Simulation summary

Crystal  Case  Theory  Remark  Result
bare Cu(100)  ordered monolayer of the carboxylic acid C19H38O2 (R-COOH → RCOO* + ½ H2, R = octadecyl), 5.26 molecules per nm², 2 per cell  rev-vdW-DF2  this kind of calculation missed its lab check  monolayer thickness (from the uncoated surface's top atom to the molecules', not counting H) 22.6 Å
gaseous TaFCl⁺  triplet, cation of: chlorofluorotantalum  ωB97X-D3(BJ)  -  zero-point energy 0.084 eV
ZrO2 + 6.25 at.% Si (cation basis), orthorhombic Pbca, antipolar  film constrained in plane to the (111) net of the polar phase, biaxially strained by -1%, own lowest-energy orientation, alloy modeled by one Zr30Si2O64 SQS  r²SCAN+rVV10  not checked against measurements  shortest edge of the pseudocubic cell 5.015 Å; middle edge of the pseudocubic cell 5.053 Å; longest edge of the pseudocubic cell 5.221 Å
clean Si(100)-p(2×2) with buckled dimers  surface Si atom (bonded to 3 Si, and to F of the adsorbate; 0.3 Å below the adsorbate-free surface's top heavy atom; one of 2 alike) beside reacted F2 (split into 2 × F (on Si)), coverage = 0.85/nm2  PBEsol ΔSCF on r²SCAN+rVV10 geometries  other products may be lower  core-level Si 2p3/2 binding energy (from the vacuum level of the adsorbate-free surface, calibrated to one measured line) 105.25 eV; core-level Si 2p3/2 binding-energy shift (relative to the substrate's own line) 0.91 eV